Calculated properties

## tetragonal barium tungsten oxide, (001) surface
r2SCAN results
VBM depth below vacuum: 7.20 eV

## Ti3WN6 (Cmc21), (110) surface
r2SCAN results
VBM depth below vacuum: 5.97 eV

## Be₂CuGaTe₄ (No. 121), (102) surface
r2SCAN results
VBM depth below vacuum: 5.12 eV

## CdO₅Zn₄ (No. 36), (010) surface
r2SCAN results
VBM depth below vacuum: 5.79 eV

## BaGe2O5 (Cmce), (001) surface
r2SCAN results
VBM depth below vacuum: 5.03 eV

## terbium orthotantalate (No. 15), (010) surface
r2SCAN results
remark: 4f levels left out
VBM depth below vacuum: 7.82 eV

## HgGa4As4S (I-4), (120) surface
r2SCAN+rVV10 results
VBM depth below vacuum: 5.24 eV

## I₁₂NiTb₇ (No. 148), (112̄0) surface
r2SCAN results
remark: 4f levels left out
VBM depth below vacuum: 4.03 eV

## CuNpTe₂ (No. 14), (111̄) surface
r2SCAN results
VBM depth below vacuum: 4.82 eV

## As₃Ba₂U (No. 12), (101̄) surface
r2SCAN results
VBM depth below vacuum: 3.67 eV

## GaAlP2 (P-4m2), (112) surface
r2SCAN results
VBM depth below vacuum: 5.77 eV

## SrCd2P2 (P-3m1), (10-11) surface
r2SCAN results
VBM depth below vacuum: 3.94 eV